In3AlAs4 (P-43m), Cu in an interstitial position, ordered phase of the alloy, optimal growth conditions for incorporation, Cu chemical potential 0 eV relative to its elemental reference by r2SCAN+rVV10 with HSE06 band edges + a hydrogenic model with r2SCAN's band mass (remark: a lower state may be missing; not checked against measurements) → formation energy in the 0 charge state with the Fermi level at the valence band maximum 1.48 eV
tetragonal barium titanate (P4mm), B atom occupying an O lattice site, Wyckoff 1b site with 2 Ti neighbours, mean distance 2.05 Å, under the most favourable growth conditions, Δμ_B = -0.75 eV and Δμ_O = -4.61 eV relative to the elemental phases by r2SCAN with HSE06 band edges (remark: the perfect host is probably unstable at 0 K; not checked against measurements) → formation energy in the -1 charge state with the Fermi level at the valence band maximum 7.69 eV, formation energy in the -3 charge state with the Fermi level at the valence band maximum 14.17 eV
CuAu-ordered GaAlAs2 (P-4m2), Cl on As's site, an ordered alloy, in the growth that favours it most, with chemical potentials relative to the elements of -2.26 eV for Cl and -0.9 eV for As by r2SCAN with HSE06 band edges (remark: not checked against measurements) → formation energy in the +2 charge state with the Fermi level at the valence band maximum 0.34 eV, formation energy in the 0 charge state with the Fermi level at the valence band maximum 2.81 eV, formation energy in the -1 charge state with the Fermi level at the valence band maximum 4.64 eV, formation energy in the -2 charge state with the Fermi level at the valence band maximum 6.68 eV, formation energy (EF = Eg/2) 2.19 eV
HfO2 (P42/nmc), B on O's site, in the growth that favours it most, with chemical potentials relative to the elements of -1.56 eV for B and -5.59 eV for O by r2SCAN with HSE06 band edges (remark: an unsure finite-size correction; not checked against measurements) → formation energy in the +5 charge state with the Fermi level at the valence band maximum -17.98 eV, formation energy (EF = Eg/2) -2.07 eV
4H-silicon carbide, La atom occupying a C lattice site, Wyckoff 2b site with 4 Si neighbours, mean distance 1.88 Å, under the most favourable growth conditions, Δμ_La = -1.03 eV and Δμ_C = -0.01 eV relative to the elemental phases by r2SCAN with HSE06 band edges (remark: an unsure finite-size correction; not converged with the cell's size; not checked against measurements) → formation energy in the +5 charge state with the Fermi level at the valence band maximum 7.68 eV
HfZrO4 (HZO) (P21), H atom occupying an O lattice site, ordered alloy, substitution at a 2a site surrounded by 2 zirconium, 1 hafnium and 1 oxygen atoms on average 2.21 Å away, grown to best favour this substitution, with hydrogen and oxygen chemical potentials of -0.71 and -5.38 eV referenced to the pure elements by r2SCAN with HSE06 band edges (remark: not checked against measurements) → formation energy in the +1 charge state with the Fermi level at the valence band maximum -3.49 eV, formation energy in the 0 charge state with the Fermi level at the valence band maximum 1.34 eV, formation energy in the -1 charge state with the Fermi level at the valence band maximum 6.18 eV, formation energy (EF = Eg/2) -0.64 eV
As2Se3 (arsenic triselenide) (C2/m), H in an interstitial position, best-case growth conditions for incorporation, μ_H = -0.71 eV with the elemental standard state as zero by r2SCAN+rVV10 with HSE06 band edges (remark: a lower state may be missing; not checked against measurements) → formation energy in the +1 charge state with the Fermi level at the valence band maximum 0.73 eV, formation energy in the -1 charge state with the Fermi level at the valence band maximum 2.03 eV, formation energy (EF = Eg/2) 1.26 eV
YAG (YAG), Cu in an interstitial position, best-case growth conditions for incorporation, μ_Cu = 0 eV with the elemental standard state as zero by r2SCAN with HSE06 band edges (remark: a lower state may be missing; not checked against measurements) → formation energy in the +2 charge state with the Fermi level at the valence band maximum -1.25 eV, formation energy in the +1 charge state with the Fermi level at the valence band maximum 0.75 eV, formation energy in the -1 charge state with the Fermi level at the valence band maximum 12.81 eV, formation energy (EF = Eg/2) 3.88 eV
GaAl7N8 (Cm), Bi atom occupying a Ga lattice site, atomically ordered alloy, growth limit most favourable to defect formation, bismuth and gallium chemical potentials of 0 and -0.27 eV, respectively, measured from the elements by r2SCAN with HSE06 band edges (remark: the defect may not keep this charge in a larger cell; not checked against measurements) → formation energy in the -3 charge state with the Fermi level at the valence band maximum 21.25 eV
h-boron nitride, W in an interstitial position, best-case growth conditions for incorporation, μ_W = 0 eV with the elemental standard state as zero by r2SCAN+rVV10 with HSE06 band edges (remark: a lower state may be missing; an unsure finite-size correction; not checked against measurements) → formation energy in the +3 charge state with the Fermi level at the valence band maximum 2.51 eV, formation energy in the +2 charge state with the Fermi level at the valence band maximum 2.57 eV
α-quartz SiO2 (P3221), Sc on Si's site, in the growth that favours it most, with chemical potentials relative to the elements of -8.22 eV for Sc and -6.86 eV for Si by r2SCAN with HSE06 band edges + a polaron self-interaction correction (remark: not converged with the cell's size; not checked against measurements) → formation energy in the 0 charge state with the Fermi level at the valence band maximum 3.12 eV
InAl7N8 (Cm), Ru on Al's site, an ordered alloy, on the 4b site with 4 N neighbours at a mean 1.90 Å, with the pure elements as reservoirs by hybrid DFT (HSE06) (remark: a hybrid suits this metal reservoir poorly; not checked against measurements) → formation energy in the -2 charge state with the Fermi level at the valence band maximum 13.38 eV
B3 aluminum phosphide, Na atom occupying an Al lattice site, optimal growth conditions for doping, Na at -0.71 eV and Al at -1.18 eV on a chemical-potential scale where the pure elements are 0 by r2SCAN with HSE06 band edges + a polaron self-interaction correction (remark: not checked against measurements) → formation energy in the -1 charge state with the Fermi level at the valence band maximum 4.07 eV, formation energy (EF = Eg/2) 2.93 eV
zinc-blende GaSb (F-43m), N on Sb's site, in the growth that favours it most, with chemical potentials relative to the elements of -1.03 eV for N and -0.03 eV for Sb by r2SCAN+rVV10 with HSE06 band edges (remark: an unsure finite-size correction; the defect may not keep this charge in a larger cell; not checked against measurements) → formation energy in the -3 charge state with the Fermi level at the valence band maximum 5.96 eV
wurtzite gallium nitride (P63mc), Se atom occupying a N lattice site, optimal growth conditions for doping, Se at -1.11 eV and N at -1.03 eV on a chemical-potential scale where the pure elements are 0 by r2SCAN with HSE06 band edges (remark: not converged with the cell's size; not checked against measurements) → formation energy in the +1 charge state with the Fermi level at the valence band maximum 0.29 eV, formation energy (EF = Eg/2) 1.89 eV
3R-molybdenum disulfide (R3m), C atom occupying a Mo lattice site, optimal growth conditions for doping, C at 0 eV and Mo at -2.97 eV on a chemical-potential scale where the pure elements are 0 by r2SCAN+rVV10 with HSE06 band edges (remark: not checked against measurements) → formation energy in the +1 charge state with the Fermi level at the valence band maximum 5.00 eV, formation energy in the 0 charge state with the Fermi level at the valence band maximum 4.93 eV, formation energy in the -1 charge state with the Fermi level at the valence band maximum 5.49 eV, formation energy in the -2 charge state with the Fermi level at the valence band maximum 6.58 eV, formation energy (EF = Eg/2) 4.77 eV